First-principles data

At the SevenNet-l3i5 (machine-learned potential) level, monoclinic Au2Ag2In in C2/m shows a volume of 18.9 Å³/atom.
According to HSE06, trigonal TiMo3Si2C6 in P3m1 (-0.75% uniaxial strain parallel to [0001]) has a volume of 11.8 Å³/atom.